Crystal, Symmetry, Case, Functional, Remark, Result
intermetallic BaCdPt₂Al, #119, -, OFR2, -, density of electronic states g(E) within roughly 0.2 eV on either side of the Fermi level 0.461 states/eV per atom
B₂NP, #160, -, HSE, -, computed energy gap 1.06 eV
AgTl₂GaF₆ (silver thallium gallium fluoride), #164, -, HSE, -, computed energy gap 5.04 eV
intermetallic MgScCu, #107, -, r²SCAN, -, volume 18.7 Å^3/atom
intermetallic PdInNiSn₂, #156, -, SevenNet-0 (machine-learned potential), -, G_Hill 9.45 GPa; Young's modulus E in the Hill approximation 27.37 GPa; elastic tensor component C11 100.1 GPa; elastic tensor component C12 88.26 GPa; elastic tensor component C13 78.55 GPa; elastic tensor component C33 96.23 GPa
intermetallic HfRu₂Ti, #123, on the lattice of HfRu2In, mBEEF, -, density of electronic states g(E) within roughly 0.2 eV on either side of the Fermi level 0.220 states/eV per atom; ⟨vF⟩ 6.627 10⁵ m/s
intermetallic LaScGa₂, #123, +1% uniaxial strain along [001], mBEEF, -, volume 22.5 Å^3/atom
Nb2MoAl, P42/mmc, -, HSEsol, -, density of electronic states g(E) within roughly 0.2 eV on either side of the Fermi level 0.632 states/eV per atom
intermetallic InSn, #123, +2% uniaxial strain along [100], GGA-PBEsol, -, density of electronic states g(E) within roughly 0.2 eV on either side of the Fermi level 0.517 states/eV per atom; ⟨vF⟩ 11.43 10⁵ m/s
2H-TaS2, P63/mmc, +1.5% uniaxial strain along [1-100], rev-vdW-DF2, -, softest optical mode frequency at q = 0 (negative if unstable) 25.74 cm-1
NbMoSiGe, Pmm2, -, HSE, -, volume 15.8 Å^3/atom
WRuNi2, I-4m2, -, DFT-LDA, doubtful: it includes the strain energy of another functional's geometry, enthalpy of formation -0.05 eV per atom
intermetallic Zr₂AgAl, #123, +1% uniaxial strain along [110], HSE, -, softest optical mode frequency at q = 0 (negative if unstable) 111.7 cm-1
intermetallic TiCd₂, #191, -, r²SCAN, -, volume 19.8 Å^3/atom
InS (indium sulfide), #166, -3% biaxial strain in the (0001) plane, r2SCAN+D3(BJ), -, elastic strain energy 16.05 meV per atom; ⟨σ∥⟩ (tension positive) -3.336 GPa
Au₃SF₂, #71, -, r2SCAN-L, -, density of electronic states g(E) within roughly 0.4 eV on either side of the Fermi level 0.235 states/eV per atom